Calculated properties

Ta3V3N10 (Amm2, no. 38) by PBEsol (remark: doubtful: the cell and its end members may not have kept one structure) → energy of mixing ΔE_mix (reference states: Ta3N5 and V3N5, both in space group Cmcm) 35.03 meV atom⁻¹
TaV5N10 (Cm, no. 8) by MACE-MPA-0 (machine-learned potential) (remark: doubtful: the cell and its end members may not have kept one structure) → energy of mixing ΔE_mix (reference states: Ta3N5 and V3N5, both in space group Cmcm) 19.84 meV atom⁻¹